Within r2SCAN+rVV10, with faces that a learned potential relaxed and DFT didn't, Sr3TiN3H (Cmcm) is found to have a formation energy of a 5 nm particle, from slabs that a learned potential relaxed and DFT didn't of -1.017 eV per atom.
Ta3Re (Immm) was studied in DFT-PBEsol, where its net magnetic moment equals 0.00 μB/atom.